{"compound": "tetragonal WSi2", "space_group": "I4/mmm", "system": "(110) surface, 6.9 Å film", "method": "PBEsol", "density of states within about 0.2 eV of the Fermi energy [states/eV per atom]": 0.714}
{"compound": "TlMoCs₂F₆", "space_group": "Fm3̄m", "method": "r2SCAN", "computed band gap [eV]": 2.63}
{"compound": "Ge₃Si", "space_group": "C2/m", "system": "under +1% of biaxial strain in the (11-20) plane", "method": "LDA", "cell parameter a [angstrom]": 6.866, "unit-cell edge length b [angstrom]": 3.905, "length of lattice vector c [angstrom]": 13.07}
{"compound": "B2AsSb", "space_group": "R3m", "system": "Zn substituting for B (next to 3 As and 1 Sb), 1 in 14", "method": "LDA", "cell parameter a [angstrom]": 3.538, "length of lattice vector c [angstrom]": 17.45, "average distance from the impurity site to the 4 nearest atoms [angstrom]": 2.363, "change in average atomic volume [%]": 3.012}